Calculations on a-Ti₀.₅₀Si₀.₅₀/Si contact sample #16 with Si-site In in the film (site #1, neighbors 4 × Ti, 2 × Si) with r²SCAN (VASP, relaxed, spin orbit: False) yield a segregation energy from the bulk of -1.70 eV, a shift of the electron barrier of 0.0577 eV and a volume added by the dopant of 3.80 Å³.
Calculations on H₂FSi-CF₃ fragmentation with release of CF₂ with ωB97M-V (Psi4) yield a barrier of 1.202 eV and a reaction energy of 0.555 eV.
With HSE06 with spin–orbit coupling, we obtain for P_Si at the a-Ti₀.₆₂(Si,Ge)0.38/Si₀.₅Ge₀.₅ contact (sample 1, plane 1, site 3, neighbors: 2 Ti, 1 Ge, 2 Si) a segregation energy from the bulk of -1.39 eV and a shift of the electron barrier of -0.205 eV.
With hybrid DFT (HSE06), we obtain for O migration along the O–Si⁴⁺–O path at the Si(001)/SiO₂ interface (model A, around site 1, Si–O–Si angles 118° and 132°) an energy change in the hop of -0.379 eV and a migration barrier of 0.216 eV.
Calculations on a (101̄1) GB in ruthenium decorated with C in void 2, in a supercell 2 times the size of the base cell with PET-MAD (a learned potential) yield a segregation energy per defect of 0.273 eV, a boundary energy of 0.564 J/m² and an excess volume of 0.239 Å.
Calculations on oxygen on Nb(110) at +3% strain with the mean of r²SCAN and BEEF-vdW yield a O adsorption energy at 1/4 ML of -4.98 eV, a change in work function at 1/4 ML of -0.09 eV, a upright O vibration at 1/4 ML of 458 cm⁻¹ and an energy of swapping the top two layers under oxygen of 0.00 eV/atom.
With r²SCAN (CP2K, on a learned potential's structure), we obtain for C diffusing via O-Si⁴⁺-O in a-SiO₂ (model C, site 33, Si-O-Si bond angles of 126° and 155°) an energy change in the hop of 0.772 eV and a migration barrier of 2.85 eV.
With DFT (r2SCAN), we obtain for a Σ3(111) boundary in rhodium containing an interstitial sulfur impurity at site 1 a segregation energy per defect of -0.236 eV, a boundary energy of -0.503 J/m², an excess volume of 1.67 Å and a specific resistance of 0.4538 fΩ m².
Calculations on Tl hopping along O-Si⁴⁺-O at a Si(001)/SiO2 interface, model A (around 8: Si-O-Si 134° and 125°) with PET-MAD (a learned potential) yield an energy change in the hop of 0.0275 eV and a migration barrier of 2.99 eV.
Calculations on O hopping along O-Sn(for Si⁴⁺)-NH(for O) in amorphous SiO2, model E (around 31: Si-O-Si 120° and 120°) with PET-MAD (a learned potential) yield an energy change in the hop of -1.60 eV and a migration barrier of 1.34 eV.
With r²SCAN (VASP, relaxed), we obtain for Ga_Si at the a-Ti₀.₃₃(Si,Ge)0.67/Si₀.₅Ge₀.₅ contact (sample 3, plane 1, site 2, neighbors: 1 Ti, 3 Ge, 1 Si) a segregation energy from the bulk of -0.665 eV, a shift of the electron barrier of 0.368 eV and a volume added by the dopant of 3.24 Å³.
With the mean of r²SCAN and BEEF-vdW, we obtain for oxygen adsorbed on Mo(110) a O adsorption energy at 1/4 ML of -4.27 eV, a O adsorption energy from 1/4 to 1/2 ML of -3.96 eV, a O adsorption energy from 1/2 to 1 ML of -3.42 eV, a change in work function at 1/4 ML of 0.047 eV, a upright O vibration at 1/4 ML of 478 cm⁻¹ and an energy of swapping the top two layers under oxygen of 0.00 eV/atom.